YInAlN3 (space group No. 44) was studied in r²SCAN, where its length of lattice vector a equals 3.189 angstrom, its b-axis length equals 4.693 angstrom, its c-axis lattice parameter equals 9.600 angstrom, its density ρ equals 6.304 g cm⁻³, its average nearest-neighbor distance equals 2.177 angstrom and its shortest center-to-vertex distance in the N coordination polyhedron equals 2.108 angstrom. Within PBEsol, IrRh2Al3 (space group No. 12) (biaxially strained by -3.6% in the (001) plane) is found to have a length of lattice vector a of 8.130 angstrom, a b-axis length of 5.736 angstrom, a c-axis lattice parameter of 6.806 angstrom, a density ρ of 10.51 g cm⁻³, an average nearest-neighbor distance of 2.487 angstrom and a shortest center-to-vertex distance in the Rh coordination polyhedron of 2.487 angstrom. Li5TaO5 (space group No. 12) (-0.8% uniaxial strain parallel to [100]) was studied in PBE, where its length of lattice vector a equals 9.741 angstrom, its b-axis length equals 4.032 angstrom, its c-axis lattice parameter equals 5.846 angstrom, its density ρ equals 4.510 g cm⁻³, its average nearest-neighbor distance equals 1.970 angstrom and its shortest center-to-vertex distance in the Ta coordination polyhedron equals 1.995 angstrom. Within PBEsol, TaSbO5 (space group No. 107) (at p = 6 GPa) is found to have a length of lattice vector a of 5.274 angstrom, a c-axis lattice parameter of 8.917 angstrom, a density ρ of 5.125 g cm⁻³, an average nearest-neighbor distance of 1.877 angstrom, a shortest center-to-vertex distance in the Ta coordination polyhedron of 1.824 angstrom and a maximum first-shell bond length around tantalum of 1.904 angstrom.